| Formula | Space group | Case | Theory | Result |
|---|---|---|---|---|
| Hf3ZnO | No. 63 | (130) surface | r²SCAN | surface energy γ 1.74 J/m2 |
| BaSrV4N8 | No. 162 | - | HSE | theoretical minimum direct band gap 2.37 eV; theoretical band gap with SOC 2.27 eV |
| CsBa7Ir12O38 | No. 146 | - | r²SCAN | rigidity modulus 49 GPa; Young's modulus (Y) 130 GPa |
| CuHgBeGaTe4 | I-4 | - | r²SCAN | net magnetization 0.00 μ_B/atom |
| Ge2SeS | No. 11 | - | r²SCAN+rVV10 | compression modulus 30 GPa |
| CuGe12Si16P3 | P1 | - | r²SCAN+rVV10 | compression modulus 88 GPa |
| BaMnO2 | No. 152 | - | r²SCANh | highest magnetic moment on any atom 3.73 Bohr magnetons; volume magnetization μ0M 0.00 T; magnetic energy difference ΔE = E_other − EFM (lowest-energy other order) -113 meV per magnetic atom |
| ThRuGaH2 | No. 194 | (10-13) surface | r²SCAN | surface energy γ 1.27 J/m2 |
| LiZn3InS5 | No. 1 | (010) surface | r²SCAN | surface energy γ 0.61 J/m2 |
| Hf2Te3 | No. 119 | - | rev-vdW-DF2 | volume per atom 29.9 A^3/atom |
| Ga4Si3P3N13 | No. 218 | - | GGA-PBEsol | ΔEf -0.74 eV atom⁻¹ |
| K7LiSi8 | No. 205 | - | r²SCAN | ΔEf -0.17 eV atom⁻¹ |
| Zn2Ge3O8 | No. 212 | - | r²SCAN | ΔEf -1.78 eV atom⁻¹ |
| KNaBiS2 | P-1 | - | r²SCAN | ion-clamped dielectric constant (r²SCAN) 4.91 |
| VFePt2 | No. 123 | (101) surface | r²SCAN | surface energy γ 2.25 J/m2 |
| Zn5SbO7F | No. 8 | - | HSE | ΔEf -1.61 eV atom⁻¹ |